DFT results

We ran r²SCAN on monoclinic intermetallic Fe₃Ir₈(1 1 3) (C2/m) and found that its surface energy σ is 2.31 J/m².
When tetragonal intermetallic FeZn (P4/mmm) is calculated with r²SCAN+DMFT at 600 K with a fixed double counting, paramagnetic, with an assumed rate for phonons, the DMFT-calculated specific electrical resistance at 600 K is 111 μΩ·cm and the Seebeck coefficient S at T = 600 K from dynamical mean-field theory is -4.1 μV K⁻¹.
We ran r²SCAN+D4 on orthorhombic LaAsTe(1 1 1) (Pnma) and found that its surface energy σ is 0.75 J/m².
When hexagonal intermetallic YCdPb (P6̄2m) is calculated with r²SCAN, the ρ is 8.49 g/cm3, the decomposition energy ΔEd (compound minus competing phases) is 110 meV atom⁻¹, the atomization energy per atom is 3.06 eV atom⁻¹ and the N(EF) is 0.79 per eV per atom.
When orthorhombic tantalum molybdenum telluride TaMoTe₄ (Pmn2₁) is calculated with r²SCAN+rVV10, the transport spin polarization (negative if minority spins dominate) is 0.00 %, the root-mean-square Fermi speed ⟨v_F²⟩^(1/2) is 3.71 10⁵ m/s, the ħω_p (minimum over directions) is 1.28 eV, the bulk resistivity times mean free path, ρ0λ is 37.6 10⁻¹⁶ Ω m², the resistivity times electron mean free path along the axis where the product is smallest is 21.1 10⁻¹⁶ Ω m² and the product of bulk resistivity and mean free path along the least favourable axis is 101.1 10⁻¹⁶ Ω m².
We ran r²SCAN on tetragonal intermetallic K₂Mg₅Sn₃ (I4/mmm) and found that its E_f is -0.27 eV atom⁻¹.
We ran r²SCAN+U on triclinic zinc iron vanadium oxide ZnFe₂V₃O₁₁ (P1̄) and found that its elastic shear modulus is 39 GPa and its modulus of elasticity is 103 GPa.
When ScSb3Te6 (R-3m) is calculated with optB86b-vdW, the ρ is 6.09 g/cm3 and the decomposition energy ΔEd (compound minus competing phases) is 14 meV atom⁻¹.
We ran Boltzmann equation in r²SCAN+rVV10 on HfTeSe4 (P2/m) and found that its wave-like tunneling fraction of the lattice thermal conductivity at 300 K from the Boltzmann transport equation with r2SCAN is 3.41 %, its κL anisotropy (max/min) at 300 K from the r²SCAN phonon BTE is 4.39, its smallest eigenvalue of the κL tensor at 300 K (r2SCAN-BTE) is 1.36 W m⁻¹ K⁻¹, its average relative linewidth ⟨Γ/ω⟩ at 300 K from the r2SCAN phonon Boltzmann equation is 3.77 % and its r2SCAN BTE lattice thermal conductivity at 300 K, averaged over x, y and z is 4.39 W m⁻¹ K⁻¹.
When tetragonal Sr₃Sc₂O₅Br₂ (I4/mmm) is calculated with HSE06+D3, the calculated direct band gap is 6.04 eV, the ρ is 4.86 g/cm3 and the decomposition energy ΔEd (compound minus competing phases) is 6 meV atom⁻¹.
We ran r²SCAN on orthorhombic technetium silicide Tc₂Si (Pnma) and found that its E_f is -0.27 eV atom⁻¹.
When orthorhombic Dy₂TeS₂ (Immm) is calculated with HSE (remark: 4f levels left out), the calculated band gap is 2.56 eV.
When cubic intermetallic TaV₃(1 1 0) (Fm3̄m) is calculated with GGA-PBEsol, the surface energy σ is 2.61 J/m².
We ran r²SCAN+rVV10 on cubic indium gallium antimonide InGa₃Sb₄ (P4̄3m) and found that its mean atomic volume is 30.0 A^3/atom.
We ran r²SCAN on orthorhombic LaTaON₂ (Fmmm) and found that its mean atomic volume is 13.1 A^3/atom.
We ran r²SCAN on orthorhombic ruthenium iridium oxide RuIr₃O₈(2 1 1) (Immm) and found that its surface energy σ is 1.90 J/m².